MnTiNbAu (P4mm, #99) was studied in HSE06 hybrid DFT, where its net spin moment equals 0.72 Bohr magnetons per atom.

MnIn (P6/mmm, #191) was studied in SCAN+rVV10, where its net spin moment equals 1.84 Bohr magnetons per atom.

Within HISS, Co2PtNiAl2 (P-4m2, #115) (remark: doubtful) is found to have a net spin moment of 0.58 Bohr magnetons per atom.

Within PBEsol+U, Eu3MgSe2Te2 (R3m, #160) is found to have a net spin moment of 2.62 Bohr magnetons per atom.

Ni2SiO4 (Fd-3m) (+3% biaxial strain in the (111) plane) was studied in TASK, where its net spin moment equals 0.57 Bohr magnetons per atom.

VGaF6 (R-3, #148) (+2.25% equibiaxial strain in (0001)) was studied in MS2, where its net spin moment equals 0.25 Bohr magnetons per atom.

chromium monocarbide (Fm-3m, #225) was studied in r2SCAN+SOC, where its net spin moment equals 0.93 Bohr magnetons per atom.

RuNiGaSi (Pmmm, #47) (same cell size and shape as RuNiGaAl) was studied in GGA-PBEsol, where its net spin moment equals 0.00 Bohr magnetons per atom.